First-principles data

According to DFT-PBEsol, N$_2$OSi$_2$ [Cmc2$_1$] (biaxial ε$_∥$ = +1%, (100) plane) has a lowest zone-center optical phonon frequency (negative if imaginary) of 162.9 cm-1, an average high-frequency dielectric constant of 3.385 and a zero-frequency electronic refractive index (directional average) of 1.840. Experimentally, unstrained N2OSi2 (sinoite, Cmc21) has a refractive index of 1.74 (at 589 nm, least principal value). At the DFT-PBEsol level, As$_2$In$_3$P [P3m1] shows a lowest zone-center optical phonon frequency (negative if imaginary) of 38.45 cm-1. According to DFT-PBEsol, B3NPAs [Cm] (at 2.5 GPa) has a cell volume per atom of 10.2 Å^3/atom. At the DFT-PBE level, Ag$_2$AuSn [P$\bar{6}$m2] shows a cell volume per atom of 20.2 Å^3/atom. According to DFT-PBE, a two-dimensional (2D) nanosheet of SbScSeTe$_2$ has a ΔH$_f$ of -0.74 eV/atom. According to DFT-PBE, AlNiS$_7$Y$_3$ [P6$_3$] (ferromagnetic order) has a unit cell dimension a of 9.552 Å, a c lattice constant of 6.193 Å, a ρ of 3.915 g/cm³ and a mean distance to the closest neighbouring atom of 2.427 Å. According to SevenNet-0 (machine-learned potential), AlFeMnSb [P2$_1$] (uniaxial strain ∥ [001]: +1.5%) has a cell volume per atom of 14.7 Å^3/atom. According to PET-MAD-S 1.6 (machine-learned potential), AsGaInSb [R3m] has a lowest zone-center optical phonon frequency (negative if imaginary) of 45.98 cm-1. According to DFT-PBE, TiVO4 [Pmc21] (-1% biaxial strain in the (001) plane) has a cell volume per atom of 16.3 Å^3/atom. At the DFT-PBEsol level, AlGa$_2$P$_3$ [P3m1] (biaxial ε$_∥$ = -1%, (0001) plane) (remark: without LO-TO splitting) shows a top zone-centre optical mode of 445 cm-1. According to DFT-PBEsol, Cd$_4$S$_2$SeTe [Cmmm] has a cell volume per atom of 22.1 Å^3/atom. At the DFT-PBE level, InO$_4$ScZn [R3m] (biaxial ε$_∥$ = -0.8%, (11$\bar{2}$0) plane) shows an electron effective mass of 0.27 m_0. At the DFT-PBE level, Ge$_2$RbRu$_2$ [Fddd] (biaxial ε$_∥$ = -1%, (100) plane) shows a unit cell dimension a of 6.873 Å, a b of 10.52 Å, a c lattice constant of 12.24 Å, a ρ of 6.494 g/cm³, a mean distance to the closest neighbouring atom of 2.602 Å and a d$_{min}$(Ru–first shell) of 2.411 Å. According to DFT-PBEsol, HfO$_7$SiY$_2$ [Cm] (constrained to the Y$_2$HfTiO$_7$ lattice) has a mean distance to the closest neighbouring atom of 1.877 Å and a Si-site bond length averaged over the 4 nearest neighbours of 1.674 Å. According to DFT-PBEsol, Y2Se2Te [I-4m2] has a computed minimum direct band gap of 0.614 eV. At the PBE+D3(BJ) level, BiInSb$_2$Te$_6$ [Cm] (uniaxial strain ∥ [010]: +1%) (remark: doubtful) shows an electronic density of states near the Fermi level (within about 0.2 eV) of 0.064 states/eV per atom.